Computed values

Within r²SCAN+U, KFe4O7 in P312 (element: K) is found to have a mean voltage of filling it with K of 3.25 V.